First-principles data

Within optB88-vdW, orthorhombic Ca2In2O5 (space group No. 46) is found to have an electron effective mass m* of 0.34 m0. Within PET-MAD-S 1.6 (machine-learned potential), cubic Cs4ZnCl6 (space group No. 229) (at 1.5 gigapascals) is found to have an atomic volume of 38 Å^3/atom. Within GGA-PBE, monoclinic SnGeSiS6 (space group No. 9) is found to have an atomic volume of 26 Å^3/atom. Within GGA-PBE, TaVO5 (space group P2/m) (+1% biaxial strain in the (001) plane) (remark: doubtful) is found to have an electron effective mass m* of 1.45 m0. tetragonal Li2YInO4 (space group No. 119) was studied in GGA-PBE, where its E_f equals -2.3 eV atom⁻¹. trigonal yttrium oxyselenide (space group No. 164) (uniaxially strained by -1% along [0001]) was studied in GGA-PBE (remark: without LO-TO splitting), where its top zone-centre optical mode equals 449 cm^-1. tetragonal ordered CaZr0.5Ti0.5O3 (space group No. 123) was studied in HSE06, where its calculated minimum direct band gap equals 3.566 eV. Within GGA-PBEsol, a freestanding sheet of ordered As2Se1.5S1.5 (uniaxially strained by +1% along a shortest lattice vector) is found to have a direction-averaged hole mass m_h (harmonic mean) of 0.544 m0, an E(ε) − E(0) of 0.094 meV per atom and a uniaxial stress (tension positive) of 0.091 N/m.